Simulation summary

When the (100) surface of barium zincate (Pnma, orthorhombic) (14.9 Å thick layer) is calculated with LDA (remark: doubtful: it includes the strain energy of another functional's geometry), the surface energy is 1.08 J/m².
When the (11-20) surface of Be2HgZnTe4 (P3m1, trigonal) (8.3 Å thick layer) is calculated with r2SCAN+SOC (remark: doubtful: it includes the strain energy of another functional's geometry), the surface energy is 0.16 J/m².
We ran r²SCAN on the (001) surface of Ta3Mo (Imma) (9.2 Å film) and found that its surface energy is 2.66 J/m².
We ran PET-OMAD-S (machine-learned potential) on the (10-10) surface of LiLaAg2P2 (P-3m1, trigonal) (3.7 Å thick layer) and found that its surface energy is 1.18 J/m².
When the (110) surface of CaMoO4 (I41/amd) (5.2 Å film) is calculated with PET-OMat-S (machine-learned potential), the surface energy is 0.44 J/m².
We ran GAM on the (110) surface of Pd2NiAu (P4/mmm, tetragonal) (5.9 Å thick layer) (remark: doubtful: it includes the strain energy of another functional's geometry) and found that its surface energy is 1.17 J/m².
When the (11-20) surface of SrPb2Te3 (P-3m1, trigonal) (9.2 Å thick layer) is calculated with r2SCAN+rVV10 (remark: doubtful: it includes the strain energy of another functional's geometry), the surface energy is 0.50 J/m².
We ran PBEsol on the (001) surface of Pt2Ni5Ga2 (C2/m, monoclinic) (11.0 Å thick layer) and found that its surface energy is 1.83 J/m².
When the (110) surface of Pt3Zn2 (P4/mmm, tetragonal) (4.0 Å thick layer) is calculated with BEEF-vdW (remark: doubtful: it includes the strain energy of another functional's geometry), the surface energy is 1.52 J/m².
We ran HSE06 on the (010) surface of MgZn3S4 (Cm) (3.8 Å film) and found that its surface energy is 0.37 J/m².
We ran r²SCAN on the (100) surface of PdPb2 (I4/mcm, tetragonal) (17.2 Å thick layer) and found that its surface energy is 0.55 J/m².
When the (010) surface of La2ZnTiO6 (P21/c) (8.4 Å film) is calculated with PBEsol, the surface energy is 1.06 J/m².
When the (10-10) surface of Ti2Pt3Cu3 (R32, rhombohedral) (8.1 Å thick layer) is calculated with HSE12s (remark: doubtful: it includes the strain energy of another functional's geometry), the surface energy is 1.93 J/m².
We ran vdW-DF2 on the (11-20) surface of rhombohedral barium bismuthate (12.4 Å thick layer) (remark: doubtful: it includes the strain energy of another functional's geometry) and found that its surface energy is 0.70 J/m².
We ran PET-OMat-S (machine-learned potential) on the (100) surface of Ti3Au4 (I4/mmm, tetragonal) (5.0 Å thick layer) and found that its surface energy is 1.70 J/m².
When the (100) surface of Mg2Pd5Al (Pbam) (8.1 Å film) is calculated with r2SCAN+SOC (remark: doubtful: it includes the strain energy of another functional's geometry), the surface energy is 1.63 J/m².